First-principles data

- C2 Cl1 Cs3 N2 (#164): DFT (r2SCAN) crystallographic density Dx 3.58 g/cm³, E_compound − E_competing phases 73 meV/atom, E_coh 4.36 eV per atom
- Cr7 Ge1 (#51): DFT (r2SCAN) atomic volume 13.1 A^3/atom
- Mg4 Ni2 O8 Tc1 (#59): r²SCAN+U crystallographic density Dx 4.85 g/cm³, E_compound − E_competing phases 44 meV/atom
- Si2N3H (P63/m), (12-30) surface: r²SCAN+rVV10 surface formation energy 2.09 J/m²
- PrAsSe (P4/nmm): DFT (r2SCAN) crystallographic density Dx 6.61 g/cm³, E_compound − E_competing phases 37 meV/atom, N(EF) 0.14 per eV per atom
- ZnSn2As2 (I41/amd): r²SCAN+rVV10 atomic volume 27.0 A^3/atom
- Ge1 O1 S4 V3 (#12): r²SCAN+rVV10 atomic volume 15.9 A^3/atom
- Be1 Cd6 Co1 Cr16 S32 (#156): hybrid DFT (HSE06) crystallographic density Dx 4.09 g/cm³, E_compound − E_competing phases 20 meV/atom
- NaAgSiF6 (P321): DFT (r2SCAN) ΔHf -2.90 eV per atom
- Al1 As4 Mn3 Mo1 (#6): r²SCAN+rVV10 atomic volume 16.6 A^3/atom
- Al2 Co1 S4 (#121): r²SCAN+rVV10 maximum local moment m_max 2.34 Bohr magnetons, magnetisation μ0M 0.00 T, energy of the lowest non-ferromagnetic order relative to the ferromagnetic state -7.2 meV per magnetic atom
- Si2Bi2Se (P-3): r²SCAN+rVV10 atomic volume 27.8 A^3/atom
- Ge3 Ni1 (#62): DFT (r2SCAN) net magnetization 0.00 μB/atom
- D88 pentatitanium trisilicide: DFT (r2SCAN) net magnetization 0.00 μB/atom
- Al1 C1 Mn2 (#194), j: 0.88, double counting: fixed, bands: r2scan, kelvin: 600: r²SCAN+DMFT at 600 K with J = 0.88 eV and a fixed double counting, paramagnetic DMFT bandgap Eg in the PM phase 0.0 eV, max. long-lived local moment mz (DMFT, PM phase) 1.59 Bohr magnetons, largest instantaneous local magnetic moment along one axis from DMFT 2.45 Bohr magnetons
- Al1 Cu1 (#12): DFT (r2SCAN) atomic volume 13.2 A^3/atom
- Mo2 O6 Zr1 (#136): DFT (r2SCAN) net magnetization 0.44 μB/atom
- SnGe (Pmma), (110) surface: DFT (r2SCAN) surface formation energy 0.74 J/m²
- ponomarevite (K4Cu4OCl10): a test of r²SCAN+U's magnetic order (no splitting calculated) (remark: not an altermagnet, but too close in energy to one to be ranked) HSE06-calculated average altermagnetic (AM) splitting of opposite-spin bands 0.000 eV
- cobalt monosilicide (CoSi) (#14), (102) surface, no spin: DFT (r2SCAN) surface formation energy 2.09 J/m²
- C1 Ge1 Zn1 (#2): DFT (r2SCAN) crystallographic density Dx 5.08 g/cm³, E_compound − E_competing phases 72 meV/atom, E_coh 4.25 eV per atom, N(EF) 0.09 per eV per atom
- Ir1 Ni11 (#164): DFT (r2SCAN) crystallographic density Dx 10.50 g/cm³, E_compound − E_competing phases 47 meV/atom, E_coh 4.82 eV per atom, N(EF) 1.21 per eV per atom
- Al(PF6)3 (R32): r²SCAN+rVV10 atomic volume 11.7 A^3/atom
- As1 Co5 O8 (#166): r²SCAN+U shear modulus 68 GPa, Young's modulus 180 GPa
- Al2 Fe1 Mn2 (#139): DFT (r2SCAN) net magnetization 0.00 μB/atom
- Hf1 Mo2 O6 (#14): DFT (r2SCAN) ΔHf -2.65 eV per atom
- Bi2 Cu4 O1 (#12): r²SCAN+rVV10 atomic volume 16.2 A^3/atom
- I4 K1 P3 (#2): DFT (r2SCAN) shear modulus 3 GPa, Young's modulus 9 GPa
- Hf1 O4 W1 (#14): the RPA on the volume (on r²SCAN's orbitals) volume in the random-phase approximation 11.78 A^3/atom
- Ga1 Ir1 Mn4(21-2) surface (#11): DFT (r2SCAN) surface formation energy 1.55 J/m²
- Co2 Ge1 S4 (#121): hybrid DFT (HSE06) calculated E_gap 2.86 eV
- Au1 Bi1 Hf1 Te4 (#8): r²SCAN+rVV10 ΔHf -0.46 eV per atom